formula & case & method & remark & excess stress per surface in the direction of the 4.77 Å cell edge (positive values tensile) [N/m] & half the slab's total excess 2D stress perpendicular to the 4.77 Å lattice vector (tensile positive) [N/m] & magnitude of the excess shear force per unit length per face along the 4.77 Å cell edge [N/m] \\
\hline
free-standing GeO$_{2}$(100) (α-PbO$_{2}$-type parent phase, Pbcn, No. 60, thickness of 2 cation layers) & clean slab, indexed to a 4.3 × 5.3 × 4.8 Å bulk cell & r2SCAN+rVV10 & not checked against measurements; the film left that phase as it relaxed, and what it became depends on the search & -7.23 & -1.79 & 0.00 \\